Calculated properties

ordered In₀.₇₅Ga₀.₂₅Bi (space group No. 215), Si dopant on a Ga site, substitution level 1/4 by r2SCAN meta-GGA => substitution energy E_sub 1.07 eV
InGaAlP3 (space group Cc), neutral Al vacancy, 36-atom cell, from the pure elements by HSE06 hybrid DFT (remark: doubtful: it includes the strain energy of another functional's geometry) => ΔEf 5.56 eV
Mg2MnCl6 (space group C2/m) by r2SCAN+rVV10 => calculated energy gap 3.07 eV
Mg-La-Al compound Mg₄La₅Al (space group No. 123) by BLYP (remark: doubtful: it includes the strain energy of another functional's geometry) => formation enthalpy -0.17 eV/atom
InGeO₃ (space group No. 162) by r2SCAN meta-GGA => directionally averaged hole effective mass (harmonic mean) 0.849 m0
Nb-Cr-Al compound Nb₅Cr₄Al (space group No. 123) by HISS => calculated energy gap 0.00 eV
CsBC₄N₄ (space group No. 88), neutral N-on-B antisite, 40-atom supercell, referenced to the pure elements by PET-OMat-S+D3(BJ) (machine-learned potential) => ΔEf 2.36 eV
V-W-Cr compound V₅W₂Cr (space group No. 139), (100) face, 4.2 Å thick by HISS => calculated energy gap 0.00 eV